DFT results

DFT-HSE06 run on RbBi2F7 [P-3m1, no. 164] finished: calculated minimum direct band gap = 6.79 eV
DFT-HSE06 run on Lu2SeO6 [P321, no. 150] finished: calculated minimum direct band gap = 4.67 eV, calculated density = 7.91 g cm⁻³
DFT-r2SCAN run on K5Th2F13 [Cmc21] finished: calculated minimum direct band gap = 6.48 eV
DFT-HSE06 run on HfGeO4 [I41/a] finished: calculated minimum direct band gap = 6.40 eV, calculated density = 8.46 g cm⁻³, E_compound − E_competing phases = -17 meV per atom
DFT-HSE06 run on WSeCl3 [C2/m] finished: calculated minimum direct band gap = 2.20 eV
DFT-HSE06 run on epsilon-thulium(III) sulfide (remark: 4f levels left out) finished: calculated minimum direct band gap = 3.74 eV
r2SCAN+U+rVV10 run on Gd2MgMnO6 [R-3, no. 148] finished: calculated minimum direct band gap = 3.37 eV
DFT-HSE06 run on Pb2HfO4 [Aea2, no. 41] finished: calculated minimum direct band gap = 3.20 eV
r2SCAN+U run on Li5Fe4O9 [P1, no. 1] finished: calculated minimum direct band gap = 0.48 eV
DFT-HSE06 run on LiMgInO3 [Imm2] finished: calculated minimum direct band gap = 4.58 eV, calculated density = 5.27 g cm⁻³, E_compound − E_competing phases = 16 meV per atom
DFT-HSE06 run on TlCaBr3 (thallium calcium bromide) [R3c, no. 161] finished: calculated minimum direct band gap = 4.99 eV
r2SCAN+rVV10 run on BaAg2SnS4 [I222, no. 23] finished: calculated minimum direct band gap = 1.21 eV